- wurtzite GaN in P63mc, Cd on Ga's site next to Mn on Ga's site, charge 0, spin 3/2, about Cs symmetry, nucleus: Cd with 4 N at 2.16 to 2.26 Å, part of the defect, 3.21 Å from the atom with the most spin: DD-PBE0 on HSE06 geometries (remark: the isotropic part lacks core polarization) isotropic ¹¹¹Cd hyperfine coupling a -24.6 MHz, axial ¹¹¹Cd hyperfine coupling b (A∥ = a + 2b) 0.06 MHz
- rutile GeO2, Cd(Ge), charge -1, spin 1/2, about D2h symmetry, nucleus: Cd with 6 O at 2.07 to 2.11 Å, part of the defect and with the most spin: HSE (remark: the isotropic part lacks core polarization) isotropic ¹¹¹Cd hyperfine coupling a 450 MHz, axial ¹¹¹Cd hyperfine coupling b (A∥ = a + 2b) 92.7 MHz
- rutile O2Sn, Cd(Sn), charge -1, spin 1/2, about C2h symmetry, nucleus: Cd with 6 O at 2.15 to 2.23 Å, part of the defect, 2.15 Å from the atom with the most spin: PBEsol on HSE06 geometries (remark: the isotropic part lacks core polarization) isotropic ¹¹¹Cd hyperfine coupling a 198 MHz, axial ¹¹¹Cd hyperfine coupling b (A∥ = a + 2b) -64.2 MHz
- bixbyite In2O3, Cd(In), charge +1, spin 1, on the In site with 6 O at a mean 2.19 Å, about C2 symmetry, nucleus: Cd with 6 O at 2.15 to 2.36 Å, part of the defect, 2.34 Å from the atom with the most spin: PBEsol on HSE06 geometries (remark: a lower, rearranged state exists; the isotropic part lacks core polarization) isotropic ¹¹¹Cd hyperfine coupling a 201 MHz, axial ¹¹¹Cd hyperfine coupling b (A∥ = a + 2b) 9.62 MHz